First-principles data

Formula, Symmetry, Case, Functional, Remark, Result
In3Sn (111), Pm-3m, slab thickness = 13.6 Å, r2SCAN, doubtful, electronic density of states near the Fermi level (within about 0.2 eV) 0.536 states/eV per atom
rock-salt AgBr, Fm-3m, "neutral Br vacancy, 32-atom cell, Br-rich", PBEsol, -, energy of formation 1.5 eV
NiIn6, P4/mmm, "cadmium incorporated on the indium sublattice (site 3 of 3), 1 out of 24", HSE06, "doubtful: the cells may differ in a second way, such as a distortion that only some of them made, so their differences needn't come from the stated change", substitution energy E_sub 0.0 eV
ordered Sr2Sb0.5As0.5, P4/mmm, "barium incorporated on the strontium sublattice, 1 out of 16", HSE12, -, electronic density of states near the Fermi level (within about 0.4 eV) 0.391 states/eV per atom
CsH, P-6m2, "neutral H vacancy, 36-atom cell", PBEsol, -, total magnetic moment per cell 1.002 μ_B; largest local magnetic moment (spin contribution) 0.016 μ_B
LaBiO2Se (110), P21/m, slab thickness = 10.3 Å, HSE06, -, calculated lowest direct band-gap energy E_dir 2.888 eV
Ge5Si2C9, Pm, -, LDA, -, electronic density of states near the Fermi level (within about 0.4 eV) 0.148 states/eV per atom
Cu2In2Sb (100), C2/m, slab thickness = 8.6 Å, optB86b-vdW, -, electronic density of states near the Fermi level (within about 0.2 eV) 0.509 states/eV per atom
Cu2Cr3AsS8, R-3m, -, HISS, -, largest local magnetic moment (spin contribution) 2.878 μ_B
YCo2P2 (100), P4/nmm, slab thickness = 7.7 Å, r2SCAN, doubtful, largest local magnetic moment (spin contribution) 0.143 μ_B
Zr2Al3, Fdd2, "Sn substituting for Al (10-fold site), 1 in 18", r2SCAN, -, a-axis lattice constant 9.617 angstrom; b 13.99 angstrom; cell parameter along the c axis 5.586 angstrom; mean dopant-site bond length (CN = 10) 2.934 angstrom; relative change in mean atomic volume 0.884 %
Au8Zn2Sn (110), C2/m, slab thickness = 7.7 Å, mBEEF, doubtful: it includes the strain energy of another functional's geometry, specific surface energy 0.7 J/m^2
IrNi2CuAl4, Pmm2, -, PBEsol, -, electronic density of states near the Fermi level (within about 0.4 eV) 0.334 states/eV per atom
Ba2CaAg2S4, C2/m, "neutral silver vacancy defect, 36-site supercell, all Δμ = 0 relative to the elemental phases", PET-MAD-S 1.6+D3(BJ) (machine-learned potential), -, energy of formation 0.5 eV
double perovskite Sr2ScNbO6 (010), P21/c, slab thickness = 11.4 Å, optPBE-vdW, doubtful: it includes the strain energy of another functional's geometry, specific surface energy 1.3 J/m^2
Sc2PdAg, Fm-3m, -, rev-vdW-DF2, -, electronic density of states near the Fermi level (within about 0.2 eV) 0.806 states/eV per atom; average electron speed at the Fermi level 4.676 10⁵ m/s
TiVAl2, -, "(100) film, about 8 Å thick ({110} on the underlying tetragonal axes), with Tl for the outermost Al", LDA, -, calculated band-gap energy 0.0 eV
MnPd5, Amm2, -, vdW-DF-cx, -, electronic density of states near the Fermi level (within about 0.4 eV) 1.232 states/eV per atom; largest local magnetic moment (spin contribution) 3.783 μ_B
BiSbTe3, -, isolated sheet, WC, -, ionisation energy 5.2 eV
ScSbTe3 (010), Pnma, slab thickness = 8.4 Å, r2SCAN, -, mean distance to the closest neighbouring atom 2.795 angstrom; geometric slab thickness excluding atomic radii 9.134 angstrom; minimum interatomic distance 2.765 angstrom
Mg2Ge2S3Te3, Cm, -, HSE03, -, calculated band-gap energy 0.0 eV
pyrite-type palladium dinitride, Pa-3, "titanium incorporated on the palladium sublattice, 1 out of 16", HSE06, doubtful: it includes the strain energy of another functional's geometry, substitution energy E_sub -1.4 eV
Sc9In3O2, P-3m1, "sulfur incorporated on the oxygen sublattice, 1 out of 4", SevenNet-0 (machine-learned potential), -, substitution energy E_sub 2.9 eV
EuAgSeF (101), P4/nmm, slab thickness = 11.1 Å, PBEsol, doubtful, E_vac − EF 3.7 eV